Computed values

At the r2SCAN+U level, Y$_3$CuO$_6$ (space group P-1) shows a V/N of 12.9 Å3/atom. At the r²SCAN level, Ba24SnNb15O64 (space group R3m) shows a V/N of 17.5 Å3/atom. At the r²SCAN level, Mn$_5$Al$_2$Si (space group I4/mmm) shows a V/N of 12.9 Å3/atom. According to r²SCAN, Al$_{31}$Bi (space group Pm-3m) has a V/N of 16.6 Å3/atom.